Task: estimate the r²SCAN with half a core hole result for an O atom (of a hydroxyl; neighbours Zn at 2.06 Å (which has 4 O), In at 2.23 Å (5 O), In at 2.42 Å (6 O); H at 0.978 Å; 0.98 Å from the defect) at interstitial H (charge +1; as a hydroxyl; nearest metals Zn at 2.5 Å, In at 2.7 Å, In at 2.8 Å, In at 3.2 Å and In at 3.2 Å) in amorphous indium gallium zinc oxide with an atomic ratio of In:Ga:Zn = 2:1:1 (1 eV smearing, energy calibration from the experimental ZnO peak position) (remark: not checked against measurements; a learned potential made the glass).
Answer: absolute height of the 1st of 2 peaks in the oxygen K-edge absorption spectrum 1.29 Mb and O K-edge XANES peak height (absolute cross section, 2nd of 2 peaks) 0.50 Mb

Task: estimate the r²SCAN with half a core hole result for an O atom (neighbours Ga at 1.78 Å (which has 4 O), Ga at 1.78 Å (4 O)) in amorphous In-Ga-O with In:Ga = 1:5 (defect-free quenched configuration #6, spectral broadening 1 eV, measured ZnO peak used as the energy calibration standard) (remark: not checked against measurements; a learned potential made the glass).
Answer: absolute height of the 1st of 3 peaks in the oxygen K-edge absorption spectrum 0.78 Mb, O K-edge XANES peak height (absolute cross section, 2nd of 3 peaks) 0.95 Mb and photoabsorption cross-section σ at the 3rd of 3 O K-edge peaks 1.17 Mb

Task: estimate the LAK with a full core hole on r²SCAN geometries result for an O atom (neighbours In at 2.05 Å (which has 6 O), In at 2.10 Å (5 O), In at 2.10 Å (5 O); 2.07 Å from the defect) at an O vacancy (charge +2; the missing O was bonded to 3 In; nearest metals In at 1.8 Å, In at 2.4 Å, In at 2.5 Å, In at 3.2 Å and In at 3.3 Å) in amorphous In-Ga-Zn oxide (In:Ga:Zn = 10:1:1) (1 eV broadening, energy scale calibrated to ZnO's measured peak) (remark: not checked against measurements; a learned potential made the glass).
Answer: absolute height of the 1st of 6 peaks in the oxygen K-edge absorption spectrum 0.81 Mb, O K-edge XANES peak height (absolute cross section, 2nd of 6 peaks) 0.79 Mb, photoabsorption cross-section σ at the 3rd of 6 O K-edge peaks 0.53 Mb, σ_peak (O K-edge, peak 4 of 6) 0.52 Mb, σ_peak (O K-edge, peak 5 of 6) 0.52 Mb and σ_peak (O K-edge, peak 6 of 6) 0.53 Mb

Q: What does r²SCAN with a full core hole give for an O atom (neighbours Ga at 1.82 Å (which has 4 O), Ga at 1.83 Å (4 O), In at 2.11 Å (6 O)) in amorphous indium gallium zinc oxide with an atomic ratio of In:Ga:Zn = 3:2:1 (defect-free quenched configuration #4, spectral broadening 1 eV, measured ZnO peak used as the energy calibration standard) (remark: not checked against measurements; a learned potential made the glass)?
A: The absolute height of the 1st of 2 peaks in the oxygen K-edge absorption spectrum is 0.68 Mb and the O K-edge XANES peak height (absolute cross section, 2nd of 2 peaks) is 1.35 Mb.

Task: estimate the LAK with a full core hole on r²SCAN geometries result for an O atom (neighbours Zn at 1.88 Å (which has 4 O), Zn at 1.97 Å (4 O), Zn at 2.01 Å (4 O), Zn at 2.06 Å (4 O)) in amorphous Ga-Zn-O with Ga:Zn = 1:5 (defect-free quenched configuration #1, spectral broadening 1 eV, measured ZnO peak used as the energy calibration standard) (remark: not checked against measurements; a learned potential made the glass).
Answer: absolute height of the 1st of 3 peaks in the oxygen K-edge absorption spectrum 1.16 Mb, O K-edge XANES peak height (absolute cross section, 2nd of 3 peaks) 0.36 Mb and photoabsorption cross-section σ at the 3rd of 3 O K-edge peaks 0.42 Mb

Task: estimate the r²SCAN with a full core hole result for an O atom (neighbours Zn at 1.97 Å (which has 4 O), In at 2.10 Å (5 O), In at 2.20 Å (6 O)) in amorphous indium gallium zinc oxide with an atomic ratio of In:Ga:Zn = 3:1:1 (defect-free quenched configuration #5, spectral broadening 1 eV, measured ZnO peak used as the energy calibration standard) (remark: not checked against measurements; a learned potential made the glass).
Answer: absolute height of the 1st of 2 peaks in the oxygen K-edge absorption spectrum 1.01 Mb and O K-edge XANES peak height (absolute cross section, 2nd of 2 peaks) 0.73 Mb

Task: estimate the r²SCAN with a full core hole result for an O atom (neighbours In at 2.08 Å (which has 5 O), In at 2.17 Å (5 O), In at 2.18 Å (5 O), In at 2.32 Å (6 O)) in amorphous indium gallium zinc oxide with an atomic ratio of In:Ga:Zn = 5:1:6 (defect-free quenched configuration #6, spectral broadening 1 eV, measured ZnO peak used as the energy calibration standard) (remark: not checked against measurements; a learned potential made the glass).
Answer: absolute height of the 1st of 4 peaks in the oxygen K-edge absorption spectrum 1.08 Mb, O K-edge XANES peak height (absolute cross section, 2nd of 4 peaks) 0.71 Mb, photoabsorption cross-section σ at the 3rd of 4 O K-edge peaks 0.68 Mb and σ_peak (O K-edge, peak 4 of 4) 0.41 Mb

Task: estimate the LAK with a full core hole on r²SCAN geometries result for an O atom (neighbours Ga at 1.81 Å (which has 4 O), Ga at 1.85 Å (4 O), Zn at 1.99 Å (4 O)) in amorphous Ga-Zn-O with Ga:Zn = 5:1 (defect-free quenched configuration #2, spectral broadening 1 eV, measured ZnO peak used as the energy calibration standard) (remark: not checked against measurements; a learned potential made the glass).
Answer: absolute height of the 1st of 4 peaks in the oxygen K-edge absorption spectrum 1.03 Mb, O K-edge XANES peak height (absolute cross section, 2nd of 4 peaks) 0.98 Mb, photoabsorption cross-section σ at the 3rd of 4 O K-edge peaks 0.72 Mb and σ_peak (O K-edge, peak 4 of 4) 0.47 Mb

Task: estimate the r²SCAN with half a core hole result for an O atom (neighbours Zn at 2.07 Å (which has 4 O), In at 2.12 Å (6 O), In at 2.15 Å (6 O), In at 2.17 Å (5 O)) in amorphous InGaZnO4 (cooled at 270 K/ps) (defect-free, quenched sample 5, 1 eV broadening, energy scale calibrated to ZnO's measured peak) (remark: not checked against measurements; a learned potential made the glass).
Answer: absolute height of the 1st of 3 peaks in the oxygen K-edge absorption spectrum 1.12 Mb, O K-edge XANES peak height (absolute cross section, 2nd of 3 peaks) 0.91 Mb and photoabsorption cross-section σ at the 3rd of 3 O K-edge peaks 1.01 Mb

Q: What does r²SCAN with half a core hole give for an O atom (neighbours Ga at 1.86 Å (which has 5 O), Ga at 1.89 Å (5 O), In at 2.11 Å (5 O)) in amorphous indium gallium zinc oxide with an atomic ratio of In:Ga:Zn = 1:4:1 (defect-free quenched configuration #7, spectral broadening 1 eV, measured ZnO peak used as the energy calibration standard) (remark: not checked against measurements; a learned potential made the glass)?
A: The absolute height of the 1st of 2 peaks in the oxygen K-edge absorption spectrum is 1.27 Mb and the O K-edge XANES peak height (absolute cross section, 2nd of 2 peaks) is 0.85 Mb.

Q: What does LAK with a full core hole on r²SCAN geometries give for an O atom (neighbours In at 2.07 Å (which has 5 O), In at 2.08 Å (5 O), In at 2.09 Å (5 O)) in amorphous indium gallium zinc oxide with an atomic ratio of In:Ga:Zn = 2:1:2 (defect-free quenched configuration #5, spectral broadening 1 eV, measured ZnO peak used as the energy calibration standard) (remark: not checked against measurements; a learned potential made the glass)?
A: The absolute height of the 1st of 4 peaks in the oxygen K-edge absorption spectrum is 0.96 Mb, the O K-edge XANES peak height (absolute cross section, 2nd of 4 peaks) is 0.71 Mb, the photoabsorption cross-section σ at the 3rd of 4 O K-edge peaks is 0.49 Mb and the σ_peak (O K-edge, peak 4 of 4) is 0.53 Mb.

Task: estimate the LAK with a full core hole on r²SCAN geometries result for an O atom (neighbours Zn at 1.93 Å (which has 4 O), Zn at 1.94 Å (4 O), Zn at 1.99 Å (4 O), Zn at 2.00 Å (4 O)) in amorphous In-Zn-O with In:Zn = 1:2 (defect-free quenched configuration #6, spectral broadening 1 eV, measured ZnO peak used as the energy calibration standard) (remark: not checked against measurements; a learned potential made the glass).
Answer: absolute height of the 1st of 2 peaks in the oxygen K-edge absorption spectrum 0.96 Mb and O K-edge XANES peak height (absolute cross section, 2nd of 2 peaks) 1.06 Mb

Task: estimate the LAK with a full core hole on r²SCAN geometries result for an O atom (neighbours Zn at 1.90 Å (which has 4 O), Zn at 2.01 Å (4 O), Zn at 2.03 Å (4 O), In at 2.29 Å (5 O); 3.36 Å from the defect) at an O vacancy (charge +2; the missing O was bonded to 2 In and 2 Zn; nearest metals In at 2.1 Å, Zn at 2.4 Å, In at 2.6 Å, Zn at 2.8 Å and Zn at 2.8 Å) in amorphous indium gallium zinc oxide with an atomic ratio of In:Ga:Zn = 5:1:3 (1 eV smearing, energy calibration from the experimental ZnO peak position) (remark: not checked against measurements; a learned potential made the glass; includes a lasting rearrangement of the glass).
Answer: absolute height of the 1st of 3 peaks in the oxygen K-edge absorption spectrum 1.09 Mb, O K-edge XANES peak height (absolute cross section, 2nd of 3 peaks) 0.86 Mb and photoabsorption cross-section σ at the 3rd of 3 O K-edge peaks 0.39 Mb

Q: What does LAK with a full core hole on r²SCAN geometries give for an O atom (neighbours Ga at 1.81 Å (which has 4 O), Zn at 1.96 Å (5 O), In at 2.11 Å (6 O)) in amorphous In-Ga-Zn oxide (In:Ga:Zn = 1:3:6) (defect-free, quenched sample 6, 1 eV broadening, energy scale calibrated to ZnO's measured peak) (remark: not checked against measurements; a learned potential made the glass)?
A: The absolute height of the 1st of 3 peaks in the oxygen K-edge absorption spectrum is 0.98 Mb, the O K-edge XANES peak height (absolute cross section, 2nd of 3 peaks) is 0.64 Mb and the photoabsorption cross-section σ at the 3rd of 3 O K-edge peaks is 0.29 Mb.

Q: What does r²SCAN with half a core hole give for an O atom (of a hydroxyl; neighbours Zn at 1.99 Å (which has 4 O), Zn at 2.04 Å (4 O), Zn at 2.07 Å (5 O); H at 0.999 Å; 1.0 Å from the defect) at interstitial H (charge +1; as a hydroxyl; nearest metals Zn at 2.3 Å, Zn at 2.4 Å, Zn at 2.6 Å, Zn at 2.7 Å and Zn at 2.8 Å) in amorphous In-Zn-O with In:Zn = 1:5 (1 eV smearing, energy calibration from the experimental ZnO peak position) (remark: not checked against measurements; a learned potential made the glass; includes a lasting rearrangement of the glass)?
A: The absolute height of the 1st of 3 peaks in the oxygen K-edge absorption spectrum is 0.85 Mb, the O K-edge XANES peak height (absolute cross section, 2nd of 3 peaks) is 0.81 Mb and the photoabsorption cross-section σ at the 3rd of 3 O K-edge peaks is 1.19 Mb.

Task: estimate the r²SCAN with half a core hole result for an O atom (of a hydroxyl; neighbours Ga at 2.11 Å (which has 6 O), In at 2.27 Å (6 O), In at 2.57 Å (6 O); H at 0.974 Å; 0.97 Å from the defect) at interstitial H (charge +1; as a hydroxyl; nearest metals Ga at 2.4 Å, In at 2.6 Å, In at 2.7 Å, In at 2.8 Å and In at 3.1 Å) in amorphous In-Ga oxide (In:Ga = 3:1) (1 eV broadening, energy scale calibrated to ZnO's measured peak) (remark: not checked against measurements; a learned potential made the glass).
Answer: absolute height of the 1st of 3 peaks in the oxygen K-edge absorption spectrum 1.34 Mb, O K-edge XANES peak height (absolute cross section, 2nd of 3 peaks) 1.04 Mb and photoabsorption cross-section σ at the 3rd of 3 O K-edge peaks 0.63 Mb